With TM, we obtain for Mn2FeRh2CoAl2 [P-4m2] (remark: doubtful: it includes the strain energy of another functional's geometry) an E_f of -0.45 eV atom⁻¹.
With PBEsol, we obtain for Pt7Al [Fm-3m] an E_f of -0.35 eV atom⁻¹.
With r2SCAN, we obtain for YReCo4 [F-43m] an E_f of 0.10 eV atom⁻¹.
Calculations on YFeGe [P4/nmm] with PBEsol yield an E_f of -0.61 eV atom⁻¹.
Calculations on Cs2Li2NiPdSe4 [Pmm2] with r2SCAN+rVV10 yield an E_f of -0.83 eV atom⁻¹.
Calculations on Sr2Mg2ZnAu3Ga4 [Cm] with r2SCAN yield an E_f of -0.58 eV atom⁻¹.
Calculations on Mg4Bi2N [I4/mmm] with HSE06 yield an E_f of -0.44 eV atom⁻¹.
With HSE06, we obtain for LaNi4Ag [F-43m] an E_f of -0.12 eV atom⁻¹.
With RPA@r2SCAN, we obtain for Ti4GaC2O [P-6m2] an E_f of -1.33 eV atom⁻¹.
With r2SCAN, we obtain for ScGaF6 [R-3] an E_f of -3.59 eV atom⁻¹.
As measured, SrWO4 (I41/a) has a formation enthalpy of -393 kcal/mol (298 K). Calculations on SrWO4 (strontium tungsten oxide) [I4_1/amd] with HSE06 yield an E_f of -2.66 eV atom⁻¹.
With SevenNet-0 (machine-learned potential), we obtain for ScNi2Ga7 [I4/mmm] an E_f of -0.42 eV atom⁻¹.
Calculations on V2CrFe [Fm-3m] with MACE-MPA-0 (machine-learned potential) yield an E_f of -0.14 eV atom⁻¹.
With PBEsol, we obtain for MgP2 [Cmce] an E_f of -0.40 eV atom⁻¹.
Calculations on SnReF6 [R-3] with LDA (remark: doubtful: it includes the strain energy of another functional's geometry) yield an E_f of -2.21 eV atom⁻¹.
With LDA, we obtain for CrRhGa [P3m1] (remark: doubtful: it includes the strain energy of another functional's geometry) an E_f of -0.15 eV atom⁻¹.
With rVV10, we obtain for USbSe [P4/nmm] an E_f of -0.87 eV atom⁻¹.
Calculations on In7AlN8 [Amm2] with vdW-DF3-opt1 (remark: doubtful: it includes the strain energy of another functional's geometry) yield an E_f of -0.25 eV atom⁻¹.
With PET-OMat-S (machine-learned potential), we obtain for Cu3Pb [R-3m] an E_f of 0.13 eV atom⁻¹.
Calculations on Rh3GaC [Pm-3m] with MACE-MPA-0 (machine-learned potential) yield an E_f of -0.10 eV atom⁻¹.
With BEEF-vdW, we obtain for Sr3Bi2Se6 [R-3m] (remark: doubtful: it includes the strain energy of another functional's geometry) an E_f of -1.31 eV atom⁻¹.
With PBEsol, we obtain for TaNbB4 [Cmmm] an E_f of -0.76 eV atom⁻¹.
With r2SCAN, we obtain for In3Al3As4P2 [Cm] an E_f of -0.50 eV atom⁻¹.
Calculations on Ta4RuAu [P4/mmm] with LDA (remark: doubtful: it includes the strain energy of another functional's geometry) yield an E_f of -0.05 eV atom⁻¹.